| compound | space group | theory | remark | formation energy [eV/atom] |
|---|---|---|---|---|
| rhombohedral cesium indium sulfide CsInS2 | R-3m | PBEsol | - | -0.9 |
| CaPbCdO2Br2 | Cm | PBEsol | - | -1.6 |
| MnAu5 | P-62m | HSE06 | - | -0.2 |
| orthorhombic HLiLu2O3 | Immm | mBEEF | doubtful: it includes the strain energy of another functional's geometry | -2.7 |
| tetragonal intermetallic RhLi2Ga | P4/mmm | PBEsol | - | -0.4 |
| orthorhombic F2HNa3 | Immm | RPA@r²SCAN | - | -2.1 |
| BaSrPd2Ga2Sn4 | Amm2 | PET-OMat-S (machine-learned potential) | - | -0.6 |
| orthorhombic STe2Zn3 | C222 | PBEsol | - | -0.4 |